## clean Pd(111), reaction H2O → OH* + H* (dissociative adsorption), 1.05 nm² surface cell
r²SCAN+rVV10 results
remark: r2SCAN+rVV10's magnetism here may be an artefact
q$_{Bader}$ of the reacting Pd atom at the TS: 0.23 e
q$_{Bader}$ of the reacting O atom at the TS: -0.96 e
q$_{Bader}$ of the reacting H atom at the TS: 0.11 e